According to rev-vdW-DF2//r²SCAN+rVV10, the etch step (*CH2)SiF(CH3)2 + H2O(g) → *CH3 + SiF(CH3)2(OH)(g) (H2O breaking the last Si-C back bond) on α-cristobalite SiO2(101) with 4.9 single silanols per nm² (1.63 nm² cell) (remark: r2SCAN+rVV10 missed its lab check on barriers) has an activation barrier (from the adsorbed state) of 2.09 eV, a transition-state energy (relative to the separated reactants) of 1.51 eV and a reverse barrier (from the adsorbed products) of 2.70 eV.
According to HSE06-D3(BJ)//r²SCAN+rVV10, the reaction Ga(CH3)2* → GaCH3* + CH3* (decomposition of an adsorbed fragment; the group's CH3 moves to a surface Ge atom that is three or more bonds from its site, and its Ga atom bonds to a surface Ge atom that is two bonds from its site) at the two atoms of one dimer (Ge-Ga(CH3)2 and Ge-CH3) on clean Ge(001)-(2×1) apart from the reaction site (surface supercell of 2.56 nm²) (remark: r2SCAN+rVV10 missed its lab check on barriers; may be too high, as neighbouring dimers tilt alike at a saddle) has an activation barrier of 0.57 eV and a reverse barrier of 0.75 eV.
At the rev-vdW-DF2//r²SCAN+rVV10 level, the etch step (*N)2SiF2 + HF(g) + H2O(g) → (*N)SiF3 + *NH + H2O(g) (HF breaking the Si-N back bond, with H2O as the proton's relay; once the site has reacted with 1 HF; the site also has a dative bond to *NH2) on β-Si3N4(0001) passivated by 6.0 NH2 and 6.0 NH per nm² (cell area 1.50 nm²) (remark: r2SCAN+rVV10 missed its lab check on barriers; a higher saddle may lie on the way; a lower path may exist) shows an activation barrier (from the adsorbed state) of 1.31 eV, a transition-state energy (relative to the separated reactants) of -0.03 eV and a reverse barrier (from the adsorbed products) of 0.85 eV.
At the r²SCAN+rVV10 level, the reaction O-ZnEt* + H2O → O-Zn(OH)* + C2H6 (co-reactant's ligand exchange; following O-H* + ZnEt2 → O-ZnEt* + C2H6; the grafted Zn is bonded to one O and two OH of the surface) on hydroxylated α-Al2O3(0001), with 15.3 bridging OH per nm² (1.37 nm² cell) (remark: this method missed its lab check on barriers; the reference surface relaxed to a lower form) shows an activation barrier (from the adsorbed state) of 1.34 eV, a transition-state energy (relative to the separated reactants) of 0.67 eV and a reverse barrier (from the adsorbed products) of 1.53 eV.
At the HSE06-D3(BJ)//r²SCAN+rVV10 level, the etch step (*Si)(*SiH)2SiH + I(g) → (*Si)(*SiH)2Si• + HI(g) (I• taking H) on hydrogen-terminated silicon (110) with one Si-H bond per top-layer atom (in-plane cell area of 1.25 nm²) (remark: this method missed its lab check on barriers; a barrierless path may exist; no saddle was found; semilocal DFT tends to lower or remove radicals' barriers) shows an activation barrier (from the adsorbed state) of 0.58 eV.
At the RPBE//r²SCAN+rVV10 level, the reaction O-H* + InCl3 → O-InCl2* + HCl (first ligand exchange) on hydroxylated monoclinic HfO2(-111), with 2.3 terminal OH and 2.3 bridging OH per nm² (simulation cell of area 1.31 nm²) (remark: r2SCAN+rVV10 missed its lab check on barriers; no saddle was found) shows an activation barrier (from the adsorbed state) of 1.41 eV.
At the RPBE//r²SCAN+rVV10 level, the reaction H2Se(g) → SeH* + H* (dissociative adsorption; SeH goes to the Al atom and H to the As atom) at two bonded surface atoms (bare Al and bare As) on clean AlAs(110) (1.36 nm² cell) (remark: r2SCAN+rVV10 missed its lab check on barriers) shows an activation barrier (from the adsorbed state) of 0.67 eV, a transition-state energy (relative to the separated reactants) of 0.20 eV and a reverse barrier of 0.98 eV.
According to r²SCAN on r²SCAN+rVV10 geometries, the reaction Si-H + CH3OH → Si-OCH3 + H2 of one molecule with one Si-H bond in a-Si:H (10% H, H12Si108 cell) (for the bond that gave the lowest TS in the search) (remark: barely checked against measurements; a learned potential made the glass; probably about 0.2 eV too low, to judge by coupled cluster on molecules) has an activation barrier (from the molecule's lowest state beside the bond) of 1.37 eV.